Calculated properties

SnPbO2 (P4mm) / r2SCAN+rVV10 / energy of mixing from PbO and SnO in the P4/nmm structure -20.87 meV/atom
3R-MoSe2, isolated sheet, 3L / LDA (remark: doubtful) / electron affinity 4.36 eV
Ta2C(001) (Fd-3m), 8.8 Å thin film / LDA (remark: doubtful: it includes the strain energy of another functional's geometry) / surface energy 2.72 J/m²
CsCl-type CoSi (Pm-3m) / PBEsol / magnetic moment 0.24 μB per atom
TaPO5 (P4/nmm) / AM05 (remark: doubtful: it includes the strain energy of another functional's geometry) / formation energy -2.54 eV per atom
antifluorite Ir2P, antimony-on-phosphorus substitution (Sb(P)), 1/8 substitution / optB88-vdW (remark: doubtful: it includes the strain energy of another functional's geometry) / substitution energy 2.88 eV
V2MnFe(110) (P4/mmm), 6.0 Å thin film / r2SCAN (remark: doubtful) / magnetic moment 0.21 μB per atom
CaF2 (Fm-3m) / PBE / lattice constant a 5.516 Å; vs experimental value: a = 5.45 Å
R8 Si (R-3), Ga substituting for Si (site 1 of 2), 1 in 32 / LAK (remark: doubtful: it includes the strain energy of another functional's geometry) / substitution energy 0.83 eV
AgAl5 (C2/m), (100) surface, 21.2 Å film / PBE / mean distance to the nearest neighbour 2.837 Å / distance between the film's outermost nuclei 18.92 Å / shortest distance between two atoms 2.828 Å
Be5Fe2Al4 (C2/m) / LDA / density of states within about 0.4 eV of the Fermi level 0.374 states/eV per atom
Hf2Ga (I4/mcm) / PBEsol / density of states within about 0.4 eV of the Fermi level 0.913 states/eV per atom